First-principles data

a free-standing (100) film of 8 cation layers cut from tetragonal (P42/nmc) HfO2, indexed on a 3.6 × 3.6 × 5.2 Å cell, with 3 × (O added as a peroxide) on each face per 37 Å² cell / one-shot HSE06 on r²SCAN+rVV10 orbitals and geometries (remark: not checked against measurements) / parent-crystal ΔE vs. bulk monoclinic (P21/c): 155.5 meV per cation
slab model of the orthorhombic Pbcn ZrO$_{2}$ (001) surface (free-standing, 6 cation layers), indexing cell 5.0 Å × 5.6 Å × 5.2 Å, H$_{2}$O uptake of 2 per 28 Å² per side / PBEsol on r²SCAN+rVV10 geometries (remark: not checked against measurements) / parent-crystal ΔE vs. bulk monoclinic (P21/c): 159.5 meV per cation
a free-standing (001) film of 4 cation layers cut from tetragonal (P42/nmc) Hf0.5Zr0.5O2, indexed on a 3.6 × 3.6 × 5.2 Å cell, Hf and Zr in alternate planes, bare / HSE06 on r²SCAN+rVV10 geometries (remark: not checked against measurements) / parent-crystal ΔE vs. bulk monoclinic (P21/c): 124.3 meV per cation